Calculated properties

r2SCAN gives BaRh2AsP (space group I4mm) an atomic volume of 21 A^3/atom.
r2SCAN predicts that Mn3ZnP2 (space group P-4m2) has an atomic volume of 15 A^3/atom.
r2SCAN+rVV10 gives rhombohedral CsNaO (space group R-3m) a bulk modulus of 21 GPa.
r2SCAN predicts that trigonal Li3ScBi2 (space group P-3m1) has a bulk modulus of 43 GPa.
r2SCAN+U predicts that triclinic Li7Fe2O9 (space group P1) has a highest magnetic moment on any atom of 2.56 μB, a magnetic polarization J of 0.00 T and a lowest energy among non-FM spin configurations, referenced to FM of -14.7 meV per magnetic atom.
HSE06 predicts that rhombohedral HgHfSe2 (space group R-3m) has a computed smallest direct band-gap energy Eg,dir of 0.79 eV.
r2SCAN+rVV10 gives Ni2ScSbO6 (space group R3) a magnetization M of 0.0 μB/atom.
r2SCAN predicts that cubic Ir2MnAl (space group Pm-3m) has a stabilisation energy of non-collinear magnetic order with respect to the lowest-energy collinear order of 0.0 meV per magnetic atom, a non-collinear energy gain ΔE at fixed cell and atomic positions of 2.2 meV per magnetic atom, an energy lowering from the most stable planar or collinear to a non-coplanar spin structure of 0.0 meV per magnetic atom, a stabilisation energy of the lowest-energy order found (collinear or non-collinear) with respect to the candidate's own magnetic order of 0.0 meV per magnetic atom, a net magnetization per magnetic atom after relaxation of the spin directions of 0.00 μB and a magnetisation with non-collinear order allowed of 0.00 T.
PBE gives trigonal BaInIO6 (space group P312) a magnetization M of 0.0 μB/atom.
r2SCAN predicts that tetragonal lithium calcium germanate (space group I-42m) has a clamped-ion permittivity ε∞ computed with the r2SCAN functional of 3.12.
PBE gives monoclinic Cs2HfTe3 (space group C2/m) a density ρ of 4.45 g cm⁻³, an energy relative to the most stable decomposition products of 38 meV/atom and a crystal binding energy relative to isolated atoms of 3.52 eV/atom.
r2SCAN predicts that BeAl2O4 (space group P-3m1) has a density ρ of 3.68 g cm⁻³, an energy relative to the most stable decomposition products of 60 meV/atom and a crystal binding energy relative to isolated atoms of 6.36 eV/atom. Measurements on BeAl2O4 (chrysoberyl, Pnma) find a density of 3.76 g/cm³ (298 K).